* an O vacancy near the interface of amorphous Al2O3 on ZnO(11-20), 5.5 Å into the ZnO from interface 1, at a site bonded to 4 Zn: DFT-HSE06 (remark: one site in one model; shallow levels aren't counted) thermodynamically stable charge state for E_F at the ZnO valence band maximum 2 e, q(E_F = E_CBM), ZnO 0.00 e